{"formula": "unfunctionalized TiN(100)", "case": "ordered monolayer of the thiol C2H6S (R-SH → RS* + ½ H2, R = ethyl), Γ = 3.2 molecules nm⁻², 2/cell", "xc": "optB88-vdW on rev-vdW-DF2 geometries", "remark": "not checked against measurements; noisy by about 0.05 eV", "work function of the uncoated surface [eV]": 3.19}
{"formula": "a-InGaZnO4 cooled at a rate of 3 × 10¹² K/s", "case": "Zn atom (bonded to 4 O; to 5 O without the defect; 3.50 Å from the defect) at an O vacancy holding two H (charge 0; as two H on metals; the missing O was bonded to 1 In, 1 Ga and 1 Zn; nearest metals Zn at 2.1 Å, In at 2.1 Å, Zn at 2.7 Å, Ga at 3.0 Å and Ga at 3.1 Å)", "xc": "r²SCAN", "remark": "not checked against measurements; a learned potential made the glass; with the core hole its sign may differ", "initial-state Zn 1s binding-energy shift (relative to its element's mean in the defect-free film) [eV]": -0.48, "initial-state Zn 1s binding-energy shift (relative to the same atom without the defect) [eV]": -0.39}
{"formula": "reaction H2O + InCl2(SbH2)(H2O) → InCl2(OH)(H2O) + SbH3 in aqueous solution", "case": "pure water as a continuum only, non-dissociated solutes at 1 mol/L", "xc": "r2SCAN-D4/SMD//B3LYP-D4", "remark": "checked against only a few measurements", "Gibbs energy of reaction at 25 °C [kJ/mol]": 67.6}
{"formula": "gas-phase reaction Ge(OEt)4 + HF → GeF(OEt)3 + EtOH", "xc": "transition-state theory on ωB97M-V//PBE0-D3(BJ)", "remark": "not checked against measurements; the barrier from the reactants' complex may be much higher", "log10 of the rate per molecule in s⁻¹ under 100 Pa of the co-reactant (200 °C)": 0.2, "log10 of the rate per molecule in s⁻¹ under 100 Pa of the co-reactant (300 °C)": 0.7, "log10 of the rate per molecule in s⁻¹ under 100 Pa of the co-reactant (400 °C)": 1.0}
{"formula": "free-standing slab model of the (101) surface of polar orthorhombic Pmn2_1 HfO2 containing 6 cation layers", "case": "indexed on a 3.4 × 5.1 × 3.8 Å cell, 1×2 cell, with 1 × (O²⁻ added on the positive face and O²⁻ taken off on the negative face) per 52 Å² cell", "xc": "r2SCAN+rVV10", "remark": "not checked against measurements; it may have no barrier to the lower form; only metastable; the k-mesh can miss a band edge", "electron affinity (from the bulk band edge, polarization's positive face) [eV]": 4.28, "electron affinity (from the bulk band edge, polarization's negative face) [eV]": 3.72}
{"formula": "reaction Mo(CH3)Cp2Cl* + H* → MoCp2Cl* + CH4* on Mo(110)", "xc": "harmonic transition-state theory on RPBE//rev-vdW-DF2", "remark": "the barrier may be far too high, as the path may not begin at the reactant's lowest pose", "log10 of the forward rate constant in s⁻¹ (200 °C, per site at unit coverages)": -11.3, "log10 of the forward rate constant in s⁻¹ (300 °C, per site at unit coverages)": -7.1, "log10 of the forward rate constant in s⁻¹ (400 °C, per site at unit coverages)": -4.1, "log10 of the backward rate constant in s⁻¹ (300 °C, per site at unit coverages)": -9.7}
{"formula": "Ti on Zr's site in a stack of monoclinic ZrO2(010) between TiN(001) electrodes with 5.5 more O per nm²", "case": "10.7 Å from the electrode's outer plane at interface 1, in the monoclinic ZrO2, at a site bonded to 7 O, 9.2×10¹³ per cm²", "xc": "LAK", "remark": "one site in one model; not checked against measurements", "formation energy at the electrode's Fermi level (against hcp Ti and hcp Zr) [eV]": 1.47}
{"formula": "reaction Al(CH3CH(CH2)CH3)(N(CH3)2)* → Al(CH3CH(CH2)CH3)* + N(CH3)2* on Al-terminated Al3Ta(110)", "xc": "rev-vdW-DF2", "remark": "this method puts whole depositions too far uphill", "reaction energy (each species adsorbed separately) [eV]": 0.52}
{"formula": "SiOCH, modeled as methylated amorphous SiO2 with 2.8 Si-CH3 and 1.4 OH per nm²", "case": "reaction OH* + CF3C2H4SH → C3H4F3S* + H2O, 1.45 nm² surface unit cell, gas-phase pressure of 10 Pa", "xc": "transition-state theory on optB88-vdW//r2SCAN+rVV10", "remark": "r2SCAN+rVV10 missed its lab check on sticking probabilities; one patch of a glass that a learned potential made; the slab may have a lower form", "Arrhenius activation energy of the reaction from the adsorbed state (250 °C) [eV]": 1.71, "log10 of the rate constant of the reaction from the adsorbed state in s⁻¹ (250 °C)": -4.7, "log10 of the reverse rate constant in s⁻¹ (250 °C)": 2.8, "log10 of the reaction probability per collision (250 °C)": -14.4}
{"formula": "polar orthorhombic (Pca21) Hf0.5Zr0.5O2", "case": "clamped to the polar phase's (001) plane at +2% biaxial strain, in its own lowest orientation, one quasi-random Hf16Zr16O64 cell", "xc": "r2SCAN+rVV10", "remark": "not checked against measurements", "energy relative to the polar Pca21 film [meV per formula unit]": -12.2}
{"formula": "(2×1)-reconstructed Ge(100) surface with each dimer atom capped by a single H", "case": "band of the antisymmetric deformation of CH3 bonded to C (mixed with the scissor of CH2 bonded to C and N; 5 modes per cell) at the reacting site after the step Ge-H* + Hf(NEtMe)4 → Ge-Hf(NEtMe)3* + HNEtMe, cell area 1.3 nm²", "xc": "rev-vdW-DF2", "remark": "not checked against measurements; the product may have lower forms", "infrared intensity (per cell, field normal to the surface) [km/mol]": 13}
{"formula": "GaN(0001), with OH on three in four of the top Ga atoms and H2O on the rest, after adsorbing 1.9 HF per nm²", "case": "1.05 nm² cell", "xc": "r2SCAN+rVV10", "remark": "from a provisional projection; the polar slab has an unscreened field; the starting surface has a lower form", "mean H-O ICOHP (added H bonded to 1 O) [eV]": -8.19, "mean H-O bond order ICOBI (added H bonded to 1 O)": 0.63}
{"formula": "W(110) (clean surface)", "case": "trimethylamine adsorbed, 1.13 nm² supercell", "xc": "RPBE//r2SCAN+rVV10", "remark": "not checked against measurements", "molecular adsorption energy (negative if bound) [eV]": -0.15}
{"formula": "reaction Rh(C2H4)2(Cp)* → Rh(cyclo[CCHCHCHCH])(C2H4)2* + H* on Rh(111) precovered with 10.2 O per nm²", "case": "surface cell area 1.57 nm²", "xc": "RPBE//rev-vdW-DF2", "remark": "it binds differently on the clean surface", "energy of the transition state less that on the clean surface, both relative to the gas [eV]": 0.53}
{"formula": "an O vacancy holding one H in amorphous In-Ga-Zn oxide (In:Ga:Zn = 1:2:1)", "xc": "DD-PBE0", "remark": "a learned potential made the glass; not checked against measurements; leaves out levels buried in the valence band; some of its traps are shallow in r2SCAN, and may ionise in a larger cell", "standard deviation over sites of the filled Kohn-Sham defect level (charge -1) [eV]": 0.42}
{"formula": "clean wurtzite ZnO(10-10)", "case": "N atom (in C2H6N; bonded to 2 C, and to 2 Zn of the surface) of the adsorbed product of the step SiMe3(NMe2) → SiMe3* + NMe2*, adsorbate coverage of 0.75 per nm²", "xc": "PBEsol ΔSCF on r2SCAN+rVV10 geometries", "remark": "its lab check passed, but had no case like this; the product may have lower forms", "core-level N 1s binding energy (from the vacuum level of the adsorbate-free surface, calibrated to one measured line) [eV]": 403.30}
{"formula": "clean (110)-oriented RuAl surface", "case": "C atom (in C4H11NSi; bonded to 3 H and C; C-C 1.52 Å) of reacted SiH3(NEt2) (split into C4H11NSi (on Al and Ru) and 2 × H (on Ru)), adsorbate coverage of 1.00 per nm²", "xc": "RPBE ΔSCF on r2SCAN+rVV10 geometries", "remark": "not checked against measurements; other products may be lower; the hole is probably overscreened in this small cell; a charge-transfer final state, so the main line may lie higher", "core-level C 1s binding-energy shift (relative to C bonded to 3 H and C in gaseous SiH3(NEt2), after adding the adsorbate-free surface's work function) [eV]": -0.51}
{"formula": "Ni13Ga9", "sg": "C2/m", "case": "crystal structure from r²SCAN, cell edges b, c, a in order of increasing length", "xc": "LAK + Boltzmann transport with a constant mean free path", "remark": "not checked against measurements", "transverse orbital magnetoresistance Δρ/ρ (averaged over three axes, with field times mean free path at 100 T nm) [%]": 2.6, "transverse orbital magnetoresistance Δρ/ρ (averaged over three axes, with field times mean free path at 1000 T nm) [%]": 61, "longitudinal orbital magnetoresistance Δρ/ρ (averaged over three axes, with field times mean free path at 100 T nm) [%]": 1.2, "longitudinal orbital magnetoresistance Δρ/ρ (averaged over three axes, with field times mean free path at 1000 T nm) [%]": 22}
{"formula": "C at the Ir(111)/Ti(0001) coincidence interface", "case": "1.02 nm² of interface per solute atom, supercell with 16:13 surface cells, rotation angle 13.9°, in-plane strains in Ti of 2.7% and 2.7%", "xc": "r²SCAN", "remark": "not checked against measurements; an idealized interface, with no sites tried inside the Ti; the interface's composition is only metastable; a lower structure may exist; the conductor would break within itself first", "free-surface segregation energy from an interstitial site in bulk Ir (negative if bound) (solute on the Ir fracture surface) [eV]": -2.40}
{"formula": "a-Ta2O5 with a surface OH coverage of 4.7 per nm²", "case": "bis(ethylcyclopentadienyl)ruthenium adsorbed on a full inhibitor layer of butylphosphonic acid (bound by BuPO3H2 + OH* → PC4H10O3* + H2O; 4.7 per nm²), 1.27 nm² supercell", "xc": "optB88-vdW//r2SCAN+rVV10", "remark": "not checked against measurements; one patch of a glass that a learned potential made; the slab has a lower form", "molecular adsorption energy (negative if bound) [eV]": -0.95}
{"formula": "t-Hf0.5Zr0.5O2:Sr (P42/nmc) with 3.12% Sr on the cation sublattice and 1.56% charge-compensating V_O on the O sublattice", "case": "film constrained in plane to the (111) net of the polar phase, biaxially strained by +2%, own lowest-energy orientation, alloy modeled by one Zr16Hf15SrO63 SQS", "xc": "GGA-PBEsol", "remark": "the same calculation in r2SCAN+rVV10 missed its lab check; the tetragonal cell is distorted, and is tetragonal only on average", "mean static permittivity (at fixed strain)": 44.4, "static permittivity normal to the film (at fixed strain, with its fourfold axis at about 55° to the film's normal)": 37.6, "lowest principal static permittivity (at fixed strain)": 22.5, "middle principal static permittivity (at fixed strain)": 50.6, "highest principal static permittivity (at fixed strain)": 60.2}
{"formula": "an isolated pair of neutral Mg and Cd atoms", "case": "lowest electronic state found, relative to the separate atoms", "xc": "scalar-relativistic r2SCAN", "remark": "not checked against measurements", "interaction energy (1.8 Å apart) [eV]": 5.519, "interaction energy (2 Å apart) [eV]": 2.936, "interaction energy (2.2 Å apart) [eV]": 1.514, "interaction energy (2.4 Å apart) [eV]": 0.723, "interaction energy (2.6 Å apart) [eV]": 0.291, "interaction energy (2.8 Å apart) [eV]": 0.065}
{"formula": "gallium phosphide", "sg": "F-43m", "case": "Tl solute atom at an Ga lattice site, coherent TB on (111),, rotation twin, q = 0", "xc": "r2SCAN (VASP)", "remark": "not checked against measurements", "segregation energy (on the site nearest the fault plane, negative if bound) [eV]": -0.037}
{"formula": "O-vacancy defect in an a-In-Zn-O film composition of In:Zn = 5:1 (atomic)", "case": "site-averaged", "xc": "r2SCAN + transition-state theory", "remark": "a learned potential made the glass; not checked against measurements", "log10 of the lowest-barrier hop's rate per second (charge +2, the vacancy moves, at 100 °C)": 5.8, "log10 of the lowest-barrier hop's rate per second (charge +2, the vacancy moves, at 250 °C)": 7.7, "log10 of the lowest-barrier hop's rate per second (charge +2, the vacancy moves, at 400 °C)": 8.9}
{"formula": "ruthenium", "sg": "P63/mmc", "case": "unsupported (11-20) film with a thickness of 0.27 nm, made, 2-atomic-layer-thick film", "xc": "PBEsol on rescaled r2SCAN geometries", "remark": "not checked against measurements", "excess energy over the bulk crystal (0 K) [eV/atom]": 2.036, "excess energy per nominal surface area (0 K) [J/m²]": 3.30}
{"formula": "amorphous In-Zn oxide (In:Zn = 1:5)", "case": "Zn atom (bonded to 4 O at 1.91 to 2.07 Å), defect-free, quenched sample 2", "xc": "HSE06 on r2SCAN geometries", "remark": "such values missed their lab check; a learned potential made the glass", "quadrupole coupling C_Q of ⁶⁷Zn [MHz]": 25.1}
{"formula": "oxygen on carbon's site in a stack of monoclinic HfO2(001) sandwiched between TaC(001) electrodes", "case": "located in the electrode at a distance of 4.4 Å from interface #1, CN = 6 (Ta), areal concentration 7.5×10¹³ cm⁻²", "xc": "HSE06", "remark": "one site in one model; not checked against measurements", "formation energy at the electrode's Fermi level (against O2 molecules and graphite) [eV]": -2.33}
{"formula": "c-silicon", "case": "substitutional Cl atom, minimum-energy configuration at every charge state", "xc": "HSE06", "remark": "the spin is unsure", "transition level above the valence band top at a hydrostatic volume change of -1.5% (+1/0) [eV]": 0.768, "transition level above the valence band top at a hydrostatic volume change of +1.5% (+1/0) [eV]": 0.744, "transition level above the valence band top at +2% biaxial strain in the (001) plane in the most favourable orientation (+1/0) [eV]": 0.611, "transition level above the valence band top at -1% strain under uniaxial stress along [110] in the most favourable orientation (+1/0) [eV]": 0.719, "transition level above the valence band top at +1% strain under uniaxial stress along [110] in the most favourable orientation (+1/0) [eV]": 0.710}
{"formula": "amorphous WO3 with 4.1 OH per nm² (a model of tungsten's native oxide)", "case": "reaction O-H* + MoO2Cl2 → O-MoO2Cl* + HCl at a full inhibitor layer of acetic acid (bound by AcOH + OH* → C2H3O2* + H2O; 3.4 per nm²), less one molecule per cell,, 1.46 nm² cell", "xc": "optB88-vdW//r2SCAN+rVV10", "remark": "not checked against measurements; a structure isn't fully relaxed; one patch of a glass that a learned potential made", "reaction energy (from the separated reactants to the separated products) [eV]": 0.00}
{"formula": "gaseous CNMe", "case": "name: methyl isocyanide", "xc": "ωB97M-V//ωB97X-D3(BJ)", "remark": "the ion is at best metastable", "C 2p share of the extra electron's orbital in the fragmented anion [%]": 38, "C 2s share of the extra electron's orbital in the fragmented anion [%]": 35, "N 2p share of the extra electron's orbital in the fragmented anion [%]": 16, "share of the extra electron's orbital in the fragmented anion that lies outside the free atoms' occupied shells [%]": 8, "root-mean-square radius of the extra electron's orbital in the fragmented anion [Å]": 1.4}
{"formula": "nickel monosilicide", "sg": "Pnma", "case": "Cu-for-Si substitution", "xc": "RPBE on r2SCAN geometries", "remark": "not checked against measurements", "solution energy (against bulk Cu and bulk Si) [eV]": 0.92}
{"formula": "phosphosilicate glass (PSG) with P:Si = 1:8 (Si32P4O74 model)", "case": "reaction Si-O + H2O → Si-OH + H-O of one molecule with one Si-O bond, at the TS for cleavage of one typical Si–O bond (length 1.6 Å, Si–O–Si angle 161°, Si center bound to 4 O, departing O to 2 Si)", "xc": "r2SCAN+rVV10", "remark": "the glass is a bond-switching model", "Bader charge of the attacked Si [e]": 3.26, "Bader charge of the leaving O [e]": -1.50, "Bader charge of the molecule's O [e]": -1.42, "Bader charge of the transferred H [e]": 0.68}